Simulation summary

Compound  Symmetry  Method  Theoretical smallest valence-to-conduction band separation at the same k-point [eV]  experiment
Al4SrO7  No. 15  hybrid DFT (HSE06)  5.55  Al4SrO7 (C2/c): optical gap 5.11 eV (powder, doped with 15% Dy3+, combustion synthesis, UV absorption)
LiCdGa3As4  P-43m  hybrid DFT (HSE06)  0.70  -